formula, symmetry, functional, remark, result
HfPt₅Zn₂, #139, DFT (r2SCAN), "metallic, and in good metals electrons carry most of the heat", bulk/shear modulus ratio 2.55; longitudinal speed of sound 4.35 km s⁻¹; speed of sound (transverse waves) 2.21 km s⁻¹; average elastic wave velocity v_m 2.48 km s⁻¹; Debye temp. 298 K; minimum lattice thermal conductivity 0.80 W/m-K
Co₂Rh₂IrPt₂, #12, DFT (r2SCAN), -, modulus of rigidity (G) 106 GPa; modulus of elasticity 278 GPa; ν 0.31; crystal density 15.7 g/cm³; bulk modulus under hydrostatic loading 247 GPa; elastic anisotropy (universal index) 0.92
Ru₅PdAl₆, #71, DFT (r2SCAN), -, mean Bader effective charge Q_B of Ru -2.16 e; mean Bader effective charge Q_B of Pd -1.48 e; mean Bader effective charge Q_B of Al 2.05 e
Sc₂Mn₂GeSiC, #8, DFT (r2SCAN), "metallic, and in good metals electrons carry most of the heat", bulk/shear modulus ratio 1.58; longitudinal speed of sound 6.23 km s⁻¹; speed of sound (transverse waves) 3.65 km s⁻¹; average elastic wave velocity v_m 4.05 km s⁻¹; Debye temp. 490 K; minimum lattice thermal conductivity 1.2 W/m-K
Mg₃Rh₂Ag, #123, DFT (r2SCAN), -, V/N 16 Å³ per atom
LaY₃Pd₂, #26, DFT (r2SCAN), -, interband imaginary permittivity ε″ at 3 eV 9.7; interband imaginary permittivity ε″ at 5 eV 7.8
Ti₂GeN, #166, DFT (r2SCAN), -, Re ε_r at 633 nm wavelength 1.4; imaginary part of the relative permittivity at 633 nm 19
La₂PdN₂, #139, DFT (r2SCAN), -, hole effective mass in the ab plane 0.99 m₀; hole effective mass along [001] 0.20 m₀